{"compound": "AlCu2Ti", "space_group": "P4mm, No. 99", "system": "neutral Ti vacancy (site 1 of 3), 48-atom cell, from the pure elements", "method": "r²SCAN+D3(BJ)", "defect formation energy [eV]": 1.99}
{"compound": "Al8Mn4Y", "space_group": "I4/mmm, No. 139", "system": "neutral Mn vacancy, 26-atom cell, from the pure elements", "method": "HSE", "remark": "doubtful: it includes the strain energy of another functional's geometry", "defect formation energy [eV]": 0.43}
{"compound": "AgNiMg2", "space_group": "P4/mmm, No. 123", "system": "neutral Ni vacancy, 32-atom cell, from the pure elements", "method": "r²SCAN", "defect formation energy [eV]": 0.40}
{"compound": "TiIn2ZnO6", "space_group": "R3, No. 146", "system": "neutral In vacancy (site 2 of 2), 40-atom cell, from the pure elements", "method": "GGA-PBEsol", "defect formation energy [eV]": 7.66}
{"compound": "W4TaN5", "space_group": "P-6m2, No. 187", "system": "neutral Ta vacancy, 40-atom cell, from the pure elements", "method": "r²SCAN", "defect formation energy [eV]": 0.35}
{"compound": "AlNi4U", "space_group": "F-43m, No. 216", "system": "neutral U-on-Ni antisite, 24-atom cell, from the pure elements", "method": "AM05", "remark": "doubtful: it includes the strain energy of another functional's geometry", "defect formation energy [eV]": 1.85}
{"compound": "ordered CoNiGe0.5Si1.5", "space_group": "Pm, No. 6", "system": "neutral Si vacancy (next to 4 Co, 2 Ge and 2 Ni), 32-atom cell, from the pure elements", "method": "r²SCAN", "defect formation energy [eV]": 2.98}
{"compound": "MnAu2Al", "space_group": "P4/mmm", "system": "neutral Mn vacancy, 32-atom cell, from the pure elements", "method": "r²SCAN", "remark": "not the ground state", "defect formation energy [eV]": 0.71}
{"compound": "V2PtSe6", "space_group": "C2/m, No. 12", "system": "neutral Se vacancy (next to 3 V), 27-atom cell, from the pure elements", "method": "HSE06+D3(BJ)", "remark": "doubtful: it includes the strain energy of another functional's geometry", "defect formation energy [eV]": 1.03}
{"compound": "Ba2CuGa3Al4", "space_group": "P-4m2", "system": "neutral Ga vacancy (4-fold site), 30-atom cell, from the pure elements", "method": "r²SCAN+rVV10", "defect formation energy [eV]": 1.48}
{"compound": "CrCo2GaC", "space_group": "P4/mmm", "system": "neutral Ga vacancy, 30-atom cell, from the pure elements", "method": "PET-OMat-S (machine-learned potential)", "defect formation energy [eV]": 2.21}
{"compound": "AgPd14Rh", "space_group": "Amm2, No. 38", "system": "neutral Ag-on-Pd antisite (site 3 of 7), 48-atom cell, from the pure elements", "method": "PET-OMat-S (machine-learned potential)", "defect formation energy [eV]": -0.04}
{"compound": "GaAl5N4P2", "space_group": "Cm", "system": "neutral Al-on-P antisite (site 2 of 2), 24-atom cell, from the pure elements", "method": "MACE-MPA-0 (machine-learned potential)", "defect formation energy [eV]": 3.46}
{"compound": "K2P3", "space_group": "Fddd, No. 70", "system": "neutral interstitial K, 40-atom cell, P-rich", "method": "r²SCAN", "defect formation energy [eV]": 2.47}
{"compound": "Sn2Pt4YCa", "space_group": "P-6m2, No. 187", "system": "neutral Sn vacancy, 32-atom cell, from the pure elements", "method": "PET-OMat-S (machine-learned potential)", "defect formation energy [eV]": 2.57}
{"compound": "Ag14GaGe", "space_group": "Amm2", "system": "neutral N interstitial, 32-atom cell, from the pure elements", "method": "MACE-MPA-0 (machine-learned potential)", "defect formation energy [eV]": 1.70}
{"compound": "Ti3NbAl2C2", "space_group": "P3m1", "system": "neutral Nb-on-Ti antisite (site 3 of 3), 32-atom cell, from the pure elements", "method": "LDA", "remark": "doubtful: it includes the strain energy of another functional's geometry", "defect formation energy [eV]": 0.14}
{"compound": "Sr2ScPd7P3", "space_group": "I-4m2", "system": "neutral P vacancy (4-fold site), 26-atom cell, from the pure elements", "method": "HSE", "remark": "doubtful: it includes the strain energy of another functional's geometry", "defect formation energy [eV]": 2.65}
{"compound": "AlZr3S", "space_group": "Cmcm, No. 63", "system": "neutral interstitial Al, 30-atom cell, from the pure elements", "method": "PET-OMat-S (machine-learned potential)", "defect formation energy [eV]": 2.66}
{"compound": "Zr6HfMg", "space_group": "P4/mmm, No. 123", "system": "neutral Zr-on-Hf antisite, 32-atom cell, from the pure elements", "method": "PET-OMat-S (machine-learned potential)", "defect formation energy [eV]": 0.05}
{"compound": "AlMnSc", "space_group": "Imma, No. 74", "system": "neutral Mn-on-Al antisite, 36-atom cell, from the pure elements", "method": "MACE-MPA-0 (machine-learned potential)", "defect formation energy [eV]": 0.63}
{"compound": "GaPd2Mn", "space_group": "I4/mmm, No. 139", "system": "neutral Pd-on-Mn antisite, 32-atom cell, from the pure elements", "method": "SevenNet-l3i5 (machine-learned potential)", "defect formation energy [eV]": -0.11}
{"compound": "ordered PbS0.25Se0.25Te0.5", "space_group": "Pm, No. 6", "system": "neutral S-on-Se antisite, 32-atom cell, from the pure elements", "method": "HSE", "remark": "doubtful: it includes the strain energy of another functional's geometry", "defect formation energy [eV]": 0.21}
{"compound": "Sn3PtBa", "space_group": "I4mm, No. 107", "system": "neutral Pt-on-Sn antisite (9-fold site), 25-atom cell, from the pure elements", "method": "GGA-PBEsol", "defect formation energy [eV]": 0.08}